Calculated properties

When a wurtzite-type GaN(0001) capacitor with O-terminated RuO2(101) electrodes at zero bias (film thickness 8 cation planes, misfit strain taken up by rutile RuO2, no domain walls) is calculated with r2SCAN+rVV10 (remark: not checked against measurements; the electrode is strained by up to 5.2%; an electrode reconstructed; an interface reacted), the zero-field surface-normal polarization of the local structure at mid-thickness (layered hexagonal P6₃/mmc phase taken as P = 0) is 131.7 μC cm⁻², the displacement field D in the middle of the film is 129.4 μC cm⁻² and the out-of-plane lattice strain in the center of the film relative to bulk under the same in-plane strain is -0.3 %.